Simulation summary

When amorphous As21S79 is calculated with r2SCAN+rVV10 (remark: a learned potential made the glass), the isochoric specific heat capacity from harmonic phonons at 500 K is 0.580 kJ/(kg K) and the isochoric specific heat capacity from harmonic phonons at 600 K is 0.588 kJ/(kg K).

When glassy Si$_{0.66}$Al$_{0.17}$B$_{0.17}$O$_x$N$_y$ (N/(N+O) = 0.54) is calculated with r2SCAN+rVV10 (remark: a learned potential made the glass), the isochoric specific heat capacity from harmonic phonons at 500 K is 1.00 kJ/(kg K) and the isochoric specific heat capacity from harmonic phonons at 600 K is 1.08 kJ/(kg K).

We ran r2SCAN+rVV10 on glassy Si$_{0.6}$B$_{0.32}$Zr$_{0.08}$O$_{1.84}$ (remark: a learned potential made the glass) and found that its isochoric specific heat capacity from harmonic phonons at 100 K is 0.272 kJ/(kg K), its isochoric specific heat capacity from harmonic phonons at 150 K is 0.410 kJ/(kg K), its isochoric specific heat capacity from harmonic phonons at 200 K is 0.529 kJ/(kg K), its isochoric specific heat capacity from harmonic phonons at 250 K is 0.630 kJ/(kg K), its isochoric specific heat capacity from harmonic phonons at 300 K is 0.717 kJ/(kg K) and its isochoric specific heat capacity from harmonic phonons at 400 K is 0.853 kJ/(kg K).

We ran r2SCAN+rVV10 on amorphous Al74Sr26 oxide (remark: a learned potential made the glass) and found that its isochoric specific heat capacity from harmonic phonons at 500 K is 0.780 kJ/(kg K) and its isochoric specific heat capacity from harmonic phonons at 600 K is 0.815 kJ/(kg K).